Calculated properties

Formula  Symmetry  System  Theory  Result
HfGeO4  C2/c  neutral Ge vacancy, 24-atom cell, from the pure elements  PET-OMat-S (machine-learned potential)  defect formation enthalpy ΔH_f 10.44 eV
rhombohedral InScO₃  R3c  (112̄0) facet, slab thickness = 8.1 Å  PBEsol  average nearest-neighbour interatomic distance 2.040 Å; height difference between the highest and lowest nuclei in the film 7.306 Å; separation of the closest pair of atoms 1.906 Å